PbLu2Se4 (100) (space group #62) was studied in r2SCAN+rVV10, where its ionization potential equals 4.9 eV.
Within r²SCAN, the (010) surface of HgZn2Be3Te6 (space group Pmc21) is found to have an ionization potential of 5.0 eV.
K2Cu2ThS4 (001) (space group #12) was studied in r²SCAN, where its ionization potential equals 2.0 eV.
Within r²SCAN, Mg2ZrO4 (100) (space group #12) is found to have an ionization potential of 6.6 eV.
Ba2C3 (110) (space group #58) was studied in r²SCAN, where its ionization potential equals 1.9 eV.
ilmenite sodium bismuthate (0001) (space group #148) was studied in r²SCAN, where its ionization potential equals 6.0 eV.
Within r2SCAN+rVV10, the (001) surface of PtSbI (space group P-1) is found to have an ionization potential of 5.5 eV.
Y2BiInS6 (111) (space group #73) was studied in r²SCAN, where its ionization potential equals 6.0 eV.
Mg27TeSe26 (110) (space group #216) was studied in r²SCAN, where its ionization potential equals 6.3 eV.
Within r2SCAN+rVV10, K7Sc8SbSe18 (331) (space group #12) is found to have an ionization potential of 4.9 eV.
Al2CS (0001) (space group #164) was studied in r²SCAN, where its ionization potential equals 5.8 eV.
Ca12Hf5GeO24 (13-1) (space group #10) was studied in r²SCAN, where its ionization potential equals 5.0 eV.